[r2SCAN] triclinic AsGe2Mg10N39Si18Zn10 (P1, No. 1): V/N = 10.8 Å^3/atom
[r2SCANh] triclinic As9MnSb3SiSn5Zn5 (P1, No. 1): V/N = 26.2 Å^3/atom
[r2SCAN] orthorhombic Be2CuN5P2 (Cmc21, No. 36): V/N = 8.5 Å^3/atom
[r2SCAN] cubic AlIrPtZn (F-43m, No. 216): V/N = 13.8 Å^3/atom